Q: What does DFT (r2SCAN) give for YHf3N4 in Cmmm?
A: The ρ is 11.58 g/cm³, the E_coh per atom is 7.20 eV per atom and the DOS at the Fermi level is 0.255 per eV per atom.

Task: estimate the r2SCAN+rVV10 result for Zn3BeS4 in I-42m.
Answer: mean atomic volume 18.0 A^3/atom